Computed values

Calculations on the recoil ejection of SiCl from the surface of Si0.5Ge0.5(100)-(2×1):H surface (initially one H per dimer atom) with HCl added at a coverage of 0.8 nm⁻² (single trajectory, E_recoil = 8.763 eV, SiCl kicked collectively along the outward normal, 1 Si–Si + 2 Si–Ge bonds to the surface, Si depth 1.93 Å below the top atom, cell area 1.22 nm², 0 K) with r2SCAN molecular dynamics yield a SiCl restoring force (t = 118.64 fs) of 0.55 eV/Å, a SiCl restoring force (t = 147.24 fs) of 0.34 eV/Å and a SiCl restoring force (t = 182.44 fs) of 0.19 eV/Å.